Sc adatom on freestanding h-BN (monolayer) with a four-atom pore, made by removing one N and its three neighbours, with all 6 rim atoms replaced by O, at the relaxed adatom position by r2SCAN+rVV10 => Q_B(Sc) 1.18 e, m_Hirshfeld(Sc) 0.92 Bohr magnetons, spin moment of the whole cell (N↑ − N↓) 1 Bohr magnetons, r_min(Sc–O) 2.18 Å, r_min(Sc–B) 2.24 Å
Sc adatom on free-standing 1H-WSe2 monolayer with a WSe_6 vacancy, one W removed with all six nearest Se, at the relaxed adatom position by r2SCAN+rVV10 => Q_B(Sc) 1.63 e, m_Hirshfeld(Sc) 0.08 Bohr magnetons, spin moment of the whole cell (N↑ − N↓) 1 Bohr magnetons, r_min(Sc–Se) 2.59 Å, r_min(Sc–W) 2.97 Å